DFT results

With PBE, we obtain for AlGaO3 (R3c) (-1% strain applied along the [0001] axis) an energy relative to the unstrained cell of 1.071 meV/atom.